Calculated properties

amorphous WO3 with 4.1 OH/nm² (model of the native oxide on W), reaction O-H* + MoO2Cl2 → O-MoO2Cl* + HCl at a full inhibitor layer of ethanol (bound by EtOH + OH* → C2H5O* + H2O; 3.4 per nm²), less one molecule per cell,, 1.46 nm² supercell, gas pressure 10 Pa | transition-state theory on HSE06-D3(BJ)//r2SCAN+rVV10 (remark: not checked against measurements; from a constrained structure, not a true saddle; one patch of a glass that a learned potential made; with estimated vibrations) | Arrhenius parameter Ea for the rate constant from the adsorbed state at 400 °C: 0.89 eV | log10[k(400 °C)/s⁻¹] for the adsorbed precursor state reacting: 6.6 | log10(k_rev/s⁻¹) at 400 °C: 8.2 | log10 of the reactive sticking coefficient at 400 °C: -5.2
ZnO, (N_O + Si_Zn) complex, charge +1, atom: N with 1 Si at 1.69 Å and 3 Zn at 1.99 Å, part of the defect | r2SCAN ΔSCF (remark: such values missed their lab check) | N 1s XPS chemical shift vs. N on the O site (q = -1): 1.91 eV | initial-state contribution to the N 1s core-level shift relative to substitutional N on the O site in charge state -1: 1.47 eV | final-state screening term in ΔEB(N 1s) relative to N_O(q = -1): 0.44 eV
reaction Ir(CH3NC(CH2)NCH3)(CO)2* → Ir(CO)2* + CH3NC(CH2)NCH3* on Si-terminated IrSi(011) (axes b < a < c) | rev-vdW-DF2 | transition-state Ir–N bond length for the bond being broken: 2.95 Å | magnitude of the imaginary frequency at the transition state in the rigid-slab approximation: 64 1/cm | Q_ads^TS (Bader, net): -1.82 e | zero-point vibrational energy correction to the forward reaction barrier: -0.04 eV
IrB [Cmcm, No. 63] | RPBE//rev-vdW-DF2 (remark: not checked against measurements) | harmonic-level free energy change on formation from the elements at 200 °C: -0.252 eV atom⁻¹ | harmonic-level free energy change on formation from the elements at 300 °C: -0.254 eV atom⁻¹ | harmonic-level free energy change on formation from the elements at 400 °C: -0.257 eV atom⁻¹
α-cristobalite SiO2(101) with 4.9 Q³ silanols/nm², surface O atom (bonded to H and Si, and to Hf of the adsorbate; level with the adsorbate-free surface's top heavy atom) beside intact adsorbed Hf(OEt)4, adsorption density 0.61 nm⁻² | r2SCAN ΔSCF on r2SCAN+rVV10 geometries (remark: its lab check passed, but had no case like this; at best metastable, as a reacted form is lower) | O 1s XPS peak position on a binding-energy scale zeroed at the adsorbate-free surface's vacuum level and calibrated with one measured line: 538.81 eV | O 1s chemical shift referenced to the substrate's own O 1s line: 0.84 eV | initial-state O 1s chemical shift referenced to the substrate signal: 0.72 eV | O 1s core-level shift from the substrate line (final-state part only): 0.12 eV
W5 cluster adsorbed on clean AlN(10-10), lowest-energy 2D structure, lying flat | r2SCAN+rVV10 | shortest W-W bond length in the cluster: 2.25 Å | shortest bond length to surface N: 1.97 Å | cluster charge by Bader (QTAIM) partitioning: 0.33 e | ms of the cluster (Hirshfeld, net): 1.8 Bohr magnetons | adhesion energy relative to the free cluster frozen in its supported geometry (positive = bound): 13.11 eV
Pca2₁ ZrO2 with 3.12% Mg on cation sites, compensated by vacancies on 1.56% of O sites, (001) thin film under +2% epitaxial strain, equal biaxial, one Zr31MgO63 SQS supercell, single-domain, Cartesian 1 along the longest lattice vector of the polar cell, 3 along +P with fluorite as the zero of polarization | r²SCAN (remark: not checked against measurements) | piezoelectric coefficient e33: -1.95 C/m² | piezoelectric coefficient e31: -3.21 C/m² | piezoelectric coefficient e32: -2.17 C/m² | piezoelectric coefficient e15: -0.58 C/m² | piezoelectric coefficient e24: 0.52 C/m²
InP, (Si_In + v_In) complex, charge -2, Cs symmetry, local vibrational mode: the 2nd highest of 6 found about its light atoms | r²SCAN (remark: further local modes may be missing) | Δω_harm (²⁸Si→³⁰Si at defect Si): -7.5 1/cm